First-principles data

* Ni2SnAs (space group Pmmn): DFT-r2SCAN arsenic electric field gradient (Vzz) 2.95 ×10²¹ V/m², asymmetry parameter η of the As EFG tensor 0.81, absolute value of eQV_zz/h at the arsenic nucleus 22.2 MHz, As NQR frequency ν_NQR (highest line) 12.3 MHz
* Al2LaB28 (space group P1): DFT-r2SCAN stiffness matrix element C44 213 GPa, stiffness matrix element C55 199 GPa, stiffness matrix element C66 213 GPa, stiffness matrix element C14 -15.4 GPa, stiffness matrix element C15 -19.1 GPa, stiffness matrix element C16 16.9 GPa